Computed values

According to HSE06, ZnSe2O5 (Pbcn, orthorhombic) has a calculated minimum direct band gap of 4.40 eV and a calculated band-gap energy (incl. SOC) of 4.40 eV. At the r²SCAN+rVV10 level, TlZn8Te6Se3 (P1) shows a magnetic moment per atom of 0.0 μ_B/atom.